{"compound": "C14H10Br2", "space_group": "P21/c, monoclinic", "system": "at 1 GPa", "method": "GW (G0W0@PBE)", "calculated lowest direct band-gap energy E_dir [eV]": 5.597}
{"compound": "MgCd2SeTe2", "space_group": "Immm, orthorhombic", "method": "MVS", "calculated lowest direct band-gap energy E_dir [eV]": 0.485}
{"compound": "TiMoCN", "space_group": "R3m, rhombohedral", "method": "LDA", "mean atomic volume [Å³ per atom]": 10}
{"compound": "HfZnBi", "space_group": "I4/mmm, tetragonal", "system": "+1.5% shear strain between [110] and [001]", "method": "PBEsol", "average DOS within approximately ±0.2 eV of the Fermi level [states/eV per atom]": 0.449, "E_strained − E_unstrained [meV per atom]": 0.569, "shear stress τ [GPa]": 0.555}
{"compound": "K3NbO4", "space_group": "I-42m, tetragonal", "method": "HSE06", "ΔEf [eV/atom]": -2.3}
{"compound": "krypton", "space_group": "Fm-3m, cubic", "system": "at 6 GPa", "experiment": "Kr (solid) at ambient pressure: band gap = 11.6 eV (between occupied and unoccupied single-particle bands)", "method": "M08-SO", "calculated bandgap [eV]": 10.7}
{"compound": "LaPtIn4Ga2", "space_group": "P4/mmm", "system": "+1.5% biaxial strain in the (001) plane", "method": "r2SCAN", "ε⊥ (normal to the (001) plane) [%]": -1.427}
{"compound": "Ta4Rh", "space_group": "I4/m, tetragonal", "system": "+1.5% biaxial strain in the (001) plane", "method": "r2SCAN", "average DOS within approximately ±0.2 eV of the Fermi level [states/eV per atom]": 0.707, "E_strained − E_unstrained [meV per atom]": 7.174, "avg. in-plane stress (+ = tension) [GPa]": 4.370}